Computed values

gaseous NiCl2(OMe2)⁺ (doublet, cation of: dichloro(dimethyl ether)nickel) was studied in ωB97X-D3(BJ) (remark: a ground state's spin is unsure), where its Hirshfeld spin population on the dimethyl ether ligand equals 0.08.